Calculated properties

r2SCAN ΔSCF gives the nearest metal to an H on metal at an O vacancy holding two H (charge 0) in amorphous InZnO_x (In/Zn = 1/1) (remark: not checked against measurements; a learned potential made the glass; some sites aren't minima in HSE06; some sites include a lasting rearrangement of the glass) a shift in Zn 2p core-electron binding energy (ΔCEBE) from the Zn average of the film without defects, maximum of 5 zinc sites of 0.34 eV and a site-to-site variation (1σ) in the Zn 2p core-level shift across the 5 sites where the atom in question is Zn of 0.22 eV.